DFT results

- WC-type MoP, (11-20) face, film 6.5 angstroms in thickness: rev-vdW-DF2 (remark: doubtful: it includes the strain energy of another functional's geometry) surface formation energy 2.67 J/m^2
- PdSn₄ (space group Ccce, orthorhombic), (001) face, film 6.5 angstroms in thickness: PBE surface formation energy 0.57 J/m^2
- B1 NbC, (001) face, film 9.0 angstroms in thickness: MACE-MPA-0 (machine-learned potential) surface formation energy 1.58 J/m^2 [experimental value: NbC (Fm-3m): mean surface energy = 2.35 J/m²]
- MoIr (space group P-6m2, hexagonal), (11-20) face, film 9.6 angstroms in thickness: SCAN (remark: doubtful: it includes the strain energy of another functional's geometry) surface formation energy 3.17 J/m^2
- AgCuSn (space group I4/mmm, tetragonal), (001) face, film 19.9 angstroms in thickness: PET-OMAD-S (machine-learned potential) surface formation energy 0.73 J/m^2
- Au3In2Ga4 (space group P-3m1), (0001) surface, 10.8 Å film: PBE+D3(BJ) (remark: doubtful: it includes the strain energy of another functional's geometry) surface formation energy 0.83 J/m^2
- Na2BiSbO4 (space group C2), (100) surface, 11.8 Å film: PBE surface formation energy 0.40 J/m^2
- In₂Ga₂P₃Bi (space group Cm, monoclinic), (010) face, film 10.2 angstroms in thickness: r²SCAN (remark: doubtful: it includes the strain energy of another functional's geometry) surface formation energy 0.47 J/m^2
- LuBa₂Cu₃O₆ (space group P4/mmm, tetragonal), (101) face, film 3.6 angstroms in thickness: r²SCAN+D4 (remark: doubtful: it includes the strain energy of another functional's geometry) surface formation energy 1.09 J/m^2
- Pb₂SnSe₃ (space group P-3m1, trigonal), (11-20) face, film 8.5 angstroms in thickness: LDA (remark: doubtful: it includes the strain energy of another functional's geometry) surface formation energy 0.42 J/m^2
- NaCl-type TlBr, (001) face, film 13.5 angstroms in thickness: PBE+rVV10L (remark: doubtful: it includes the strain energy of another functional's geometry) surface formation energy 0.14 J/m^2
- Fe₂CuNi (space group P4/mmm, tetragonal), (110) face, film 7.1 angstroms in thickness: EAM (force field) surface formation energy 1.60 J/m^2
- MgInAlO4 (space group R3m), (11-20) surface, 8.2 Å film: SevenNet-l3i5 (machine-learned potential) surface formation energy 1.14 J/m^2
- Fe₂Co (space group Fmmm, orthorhombic), (010) face, film 9.9 angstroms in thickness: PET-OMat-S (machine-learned potential) surface formation energy 2.39 J/m^2
- antifluorite Mg2Ge (space group Fm-3m), (111) surface, 3.7 Å film: PBEsol surface formation energy 0.69 J/m^2
- YLuN₂ (space group P4/mmm, tetragonal), (110) face, film 7.1 angstroms in thickness: LDA surface formation energy 1.33 J/m^2
- CoNiSi4 (space group P4/mmm), (101) surface, 6.2 Å film: PW91 (remark: doubtful: it includes the strain energy of another functional's geometry) surface formation energy 1.29 J/m^2
- NaMoO₂ (space group R-3m, rhombohedral), (11-20) face, film 5.6 angstroms in thickness: r²SCAN (remark: doubtful: it includes the strain energy of another functional's geometry) surface formation energy 0.95 J/m^2
- Ag₂CuSn (space group P2₁/m, monoclinic), (010) face, film 6.9 angstroms in thickness: PBEsol surface formation energy 0.86 J/m^2
- RuIr (space group R-3m, rhombohedral), (11-20) face, film 5.4 angstroms in thickness: r²SCAN surface formation energy 3.11 J/m^2
- HfNi₃ (space group P6₃/mmc, hexagonal), (0001) face, film 8.6 angstroms in thickness: RPBE (remark: doubtful: it includes the strain energy of another functional's geometry) surface formation energy 2.14 J/m^2
- Na₂Au (space group I4/mcm, tetragonal), (101) face, film 11.0 angstroms in thickness: PBE+D4 (remark: doubtful: it includes the strain energy of another functional's geometry) surface formation energy 0.43 J/m^2
- SrCaTi₂O₆ (space group I-42m, tetragonal), (100) face, film 8.2 angstroms in thickness: PBEsol (remark: doubtful: it includes the strain energy of another functional's geometry) surface formation energy 1.19 J/m^2
- ZrTi₃N₄ (space group R-3m, rhombohedral), (11-20) face, film 4.6 angstroms in thickness: r²SCAN (remark: doubtful: it includes the strain energy of another functional's geometry) surface formation energy 2.96 J/m^2
- TaW₂ (space group Fmmm, orthorhombic), (001) face, film 20.2 angstroms in thickness: PBEsol surface formation energy 3.50 J/m^2
- WMoN₂ (space group P3m1, trigonal), (11-20) face, film 7.3 angstroms in thickness: PBEsol surface formation energy 1.59 J/m^2
- Co₂GeSi (space group P2₁, monoclinic), (001) face, film 9.1 angstroms in thickness: PET-OMat-S (machine-learned potential) surface formation energy 1.73 J/m^2
- Cu2InGaO4 (space group P-3m1), (10-10) surface, 8.2 Å film: PBEsol surface formation energy 0.66 J/m^2
- Cd2Zn3S5 (space group R3m), (11-20) surface, 3.9 Å film: PBEsol surface formation energy 0.35 J/m^2
- arsenopyrite (FeAsS), (010) face, film 8.4 angstroms in thickness: PBEsol (remark: doubtful) surface formation energy 1.48 J/m^2
- InGaAl₂N₄ (space group I-4, tetragonal), (100) face, film 11.5 angstroms in thickness: SevenNet-l3i5 (machine-learned potential) surface formation energy 2.38 J/m^2
- HfZrWN₃ (space group Imm2, orthorhombic), (010) face, film 6.7 angstroms in thickness: PBE surface formation energy 1.41 J/m^2